[HSE06+D3(BJ)] W3S2Se2Te2 [P3m1], -3% biaxial strain in the (0001) plane: atomic volume = 19 Å3/atom
[HSE06+D3] Pt2ZrSe6 [C2/m], -2.4% biaxial strain parallel to (001): atomic volume = 22 Å3/atom
[GGA-PBEsol] In2Sc2P3F3 [C2], -1.5% uniaxial deformation along [010]: atomic volume = 20 Å3/atom
[GGA-PBEsol] Mg2SnPbSe4 [R3m]: formation energy from the elements = -0.8 eV atom⁻¹